Formula & Space group & System & Method & Spin population summed over all Co atoms [electrons] & Spin population summed over all O atoms [electrons] & Spin population summed over all Sn atoms [electrons] \\
\hline
rutile SnO2 & P4_2/mnm & Co substituting for Sn (Co_{Sn}), charge 0, spin 1/2, about D2h symmetry & HSE06 & 1.17 & -0.17 & 0.00 \\